First-principles data

Pb<sub>2</sub>CGe(11-20) surface (R3m, rhombohedral), 4.0 Å thick film
functional: GGA-PBEsol
E<sub>surf</sub>: 0.48 J m⁻²

KNa<sub>4</sub>I<sub>5</sub>(100) surface (Immm, orthorhombic), 6.9 Å thick film
functional: r2SCAN+D3(BJ)-ATM
E<sub>surf</sub>: 0.31 J m⁻²

Ba3SiO5 (I4/mcm), Cu substituting for Si, 1 in 4
functional: LDA+U
computed max. energy gap near E<sub>F</sub>: 3.172 eV
computed energy separation between the highest filled and lowest empty states: 0.000 eV

RbPt<sub>2</sub>Se<sub>3</sub> (R-3m, rhombohedral), Vac<sub>Pt</sub><sup>×</sup> (4-fold site), 24-atom supercell, referenced to the pure elements
functional: LDA
remark: doubtful: it includes the strain energy of another functional's geometry
energy of formation: 1.82 eV

BaAuAl<sub>2</sub>Ge (I4mm, tetragonal), Vac<sub>Ba</sub><sup>×</sup>, 25-site supercell
functional: HSE
density of states N(E) averaged over approximately E<sub>F</sub> ± 0.4 eV: 0.296 states/eV per atom

MnCo<sub>2</sub>Ge (Fm-3m, cubic), Au<sub>Ge</sub>, 1-in-8 replacement
functional: r²SCAN
density of states N(E) averaged over approximately E<sub>F</sub> ± 0.4 eV: 0.448 states/eV per atom
spin polarization around the Fermi energy: 22.64 %
total spin moment m<sub>s</sub> of the cell: 42.99 Bohr magnetons
largest local spin magnetic moment μ<sub>spin</sub>: 3.360 Bohr magnetons

NiAs-type baria (P6<sub>3</sub>/mmc, hexagonal)
functional: r²SCAN
ΔE<sub>f</sub>: -2.75 eV atom⁻¹
expt.: BaO (cubic, Fm-3m): formation enthalpy = -548.1 kJ/mol, or -2.84 eV/atom (298 K)

BeZn<sub>2</sub>Se<sub>2</sub>Te(11-20) surface (P3m1, trigonal), 4.0 Å thick film
functional: r2SCAN+D3(BJ)
E<sub>surf</sub>: 0.46 J m⁻²